Rh thermal ALD on Rh(111) with Rh(C2H4)2(acac) as precursor, O2 as first co-reactant and H2 as second co-reactant, doses: 10 Pa for 2 s then 100 Pa for 10 s then 100 Pa for 10 s, with 5 s purges, acac: acetylacetonate | a mean-field microkinetic model on optB88-vdW//rev-vdW-DF2 (worse than guessing on published processes) (remark: this model missed its lab check; the model has no sink for the precursor's carbon, so any that stays limits growth; no sign that the precursor is stable) | highest temperature of the ALD window, scanned from 50 to 400 °C 400 °C
thermal ALD of ruthenium films on Ru(0001) from Ru3(CO)12, with O3 as the second reactant, doses: 10 Pa for 2 s then 100 Pa for 10 s, with 5 s purges | a mean-field microkinetic model on rev-vdW-DF2 (worse than guessing on published processes) (remark: this model missed its lab check; the model has no sink for the precursor's carbon, so any that stays limits growth; no sign that the precursor is stable; rests on which adsorbates are assumed to crowd each other; the film may be impure) | highest temperature of the ALD window, scanned from 50 to 400 °C 75 °C